First-principles data

r2SCAN with spin–orbit coupling run on orthorhombic SrCu₂GeSe₄ in Ama2, mobile electrons (remark: The undoped crystal's own electrons and holes change the coefficient by 10 μV/K or more up to 10¹⁸ per cm³ at 900 K, and the second set's often at heavier doping and lower temperature too. Those values hang on the gap, and on giving electrons and holes the same relaxation time. r2SCAN usually makes a gap too narrow. HSE06 gives these bands a gap of 1.70 eV) finished: Seebeck coefficient at 300 K (doping 1e+18 per cm³) = -491 μV/K, Seebeck coefficient at 300 K (doping 1e+19 per cm³) = -297 μV/K, Seebeck coefficient at 300 K (doping 1e+20 per cm³) = -129 μV/K, Seebeck coefficient at 300 K (doping 1e+21 per cm³) = -32 μV/K
r2SCAN with spin–orbit coupling run on tetragonal Ga₂S₃ in I4₁md, valence-band holes finished: Seebeck coefficient at 300 K (doping 1e+18 per cm³) = 600 μV/K, Seebeck coefficient at 300 K (doping 1e+19 per cm³) = 403 μV/K, Seebeck coefficient at 300 K (doping 1e+20 per cm³) = 218 μV/K, Seebeck coefficient at 300 K (doping 1e+21 per cm³) = 76 μV/K
HSE06 with spin–orbit coupling run on hexagonal MoTe₂ in P6̄m2, mobile electrons finished: Seebeck coefficient at 300 K (doping 1e+18 per cm³) = -608 μV/K, Seebeck coefficient at 300 K (doping 1e+19 per cm³) = -410 μV/K, Seebeck coefficient at 300 K (doping 1e+20 per cm³) = -220 μV/K, Seebeck coefficient at 300 K (doping 1e+21 per cm³) = -76 μV/K
r2SCAN with spin–orbit coupling run on orthorhombic In₂GeS₄ in Pnma, mobile electrons (remark: The undoped crystal's own electrons and holes change the coefficient by 10 μV/K or more up to 10¹⁸ per cm³ at 900 K, and the second set's often at heavier doping and lower temperature too. Those values hang on the gap, and on giving electrons and holes the same relaxation time. r2SCAN usually makes a gap too narrow. HSE06 gives these bands a gap of 1.30 eV) finished: Seebeck coefficient at 300 K (doping 1e+18 per cm³) = -338 μV/K, Seebeck coefficient at 300 K (doping 1e+19 per cm³) = -157 μV/K, Seebeck coefficient at 300 K (doping 1e+20 per cm³) = -45 μV/K